First-principles data

Ba3(BO3)P [P63/mmc] by r²SCAN -> magnetic moment 0.00 μB per atom
FrUTaO6 [Imma], no spin by r²SCAN -> V/N 17.6 A^3/atom